Simulation summary

Y2In2Se5S (space group #8), ε = -4.5% along [001], all other strain components zero by rVV10 → calculated smallest valence-to-conduction band gap at the same k-point 0.383 eV
ZrTiS6 (space group Pm) by optB86b-vdW → atomic volume 19.6 Å³ per atom
Sc2HfSnC (space group #123) by DFT-PBEsol → atomic volume 17.8 Å³ per atom
RbTlCuAuI4 (space group #5), -1% uniaxial strain parallel to [100] by HSE12s (remark: without LO-TO splitting) → highest optical phonon frequency at Γ 236 cm⁻¹
ZrWN2 (space group #174) by DFT-HSE06 (remark: doubtful: it includes the strain energy of another functional's geometry) → formation energy -1.04 eV per atom
Ti3Ru3Ir2RhAl3 (space group Imm2) by GW (G0W0 from HSE06) → calculated energy gap 0.72 eV
SrZrPd2 (space group #123), (001) in-plane biaxial strain of -1.5%, no out-of-plane cell relaxation by rMS-RPBEl (remark: doubtful) → average Fermi velocity 4.245 10⁵ m/s
NbRu2RhAl2 (space group #99) by DFT-r2SCAN → formation energy -0.73 eV per atom
RuCuAl4 (space group P4/mcc) by PET-MAD-S 1.6 (machine-learned potential) (remark: doubtful) → formation energy -0.28 eV per atom
Ta4Ru3 (space group #191) by PET-OMat-S (machine-learned potential) → formation energy -0.16 eV per atom
Al6PAs5 (space group #21) by r2SCAN+D3(BJ)-ATM → calculated smallest valence-to-conduction band gap at the same k-point 1.790 eV
GaAl3As4 (space group #10) by DFT-r2SCAN → DOS near EF (about ±0.4 eV) 0.264 states/eV per atom
YTiWIr2 (space group #119) by DFT-PBEsol → elastic constant C33 268.6 GPa, elastic constant C44 57.66 GPa, Drude ħω_p (rms average over x, y and z) 3.945 eV, ab-plane unscreened plasma frequency 4.249 eV, Drude plasma energy ħω_p along the c axis 3.252 eV, ρ × λ (directional average) 13.44 10⁻¹⁶ Ω m²
Ba2ZnO2Br2 (space group #12) by DFT-HSE06 (remark: without LO-TO splitting) → highest optical phonon frequency at Γ 686 cm⁻¹
Be2Cd2STe3 (space group #25) by DFT-PBEsol (remark: without LO-TO splitting) → highest optical phonon frequency at Γ 490 cm⁻¹
ZnSn (space group #12) by DFT-PBEsol → atomic volume 21.2 Å³ per atom
V4Cr (space group #166), +1.5% [11-20]/[0001] shear strain by DFT-r2SCAN (remark: without LO-TO splitting) → highest optical phonon frequency at Γ 279 cm⁻¹
β-beryllia, +3% uniaxial strain parallel to [100] by DFT-PBEsol → lowest optical phonon frequency at Γ (imaginary shown as negative) 189.5 cm⁻¹, one-third of the trace of the high-frequency dielectric tensor 3.054, long-wavelength refractive index n∞ averaged over polarisation directions 1.748 [experimental value: unstrained BeO (P63mc): electronic permittivity = 2.93 (infrared Lorentz oscillator parameter); unstrained BeO (bromellite (wurtzite type), P63mc): refractive index = 1.719 (at 589 nm)]
Zr3CoNi2Ga3 (space group #189) by PET-OMat-S (machine-learned potential) → lowest optical phonon frequency at Γ (imaginary shown as negative) 119.4 cm⁻¹
BeCd3Se2Te2 (space group #42) by DFT-PBEsol → harmonic mean of the directional hole effective masses 0.221 mₑ, modulus of rigidity (Hill average) 19.33 GPa, Young's modulus (Voigt–Reuss–Hill average) 51.46 GPa, highest zone-center phonon frequency of the computed cell 439.2 cm⁻¹, ΔE_mix vs. P-4m2 Be2SeTe and P-4m2 Cd2SeTe 14.88 meV/atom, Poisson's ratio from the Hill-averaged bulk and shear moduli 0.331
BeZnCd4S6 (space group #8) by GW (G0W0 from r2SCAN) → calculated smallest valence-to-conduction band gap at the same k-point 2.922 eV
HfCuGeSi (space group #129) by DFT-r2SCAN → formation energy -0.45 eV per atom
La4N2Te3 (space group #15) by DFT-PBEsol → bulk modulus 57 GPa
MgScTi (space group #156) by optPBE-vdW → atomic volume 21.2 Å³ per atom